Computed values

Formula, Space group, Theory, Remark, Result
Li2Se4SiZn, Pmn21, HSEsol, -, theoretical smallest direct gap 2.96 eV; ρ 3.97 g cm⁻³; signed distance to the hull of all other phases (positive above) 11 meV/atom
BaCuMnO3, C2/c, a test of r2SCAN's magnetic order (no splitting calculated), -, HSE06 mean altermagnetic band splitting 0.000 eV
Co2Cs5O9, P1, r2SCAN+U, the magnetic order is undecided, "largest atomic magnetic moment 2.88 μ_B; magnetisation μ0M 0.03 T; lowest energy among non-FM spin configurations, referenced to FM -22 meV per magnetic atom"
RbSbF6, C2/m, DFT (PBE), -, magnetic moment per atom 0.00 μB/atom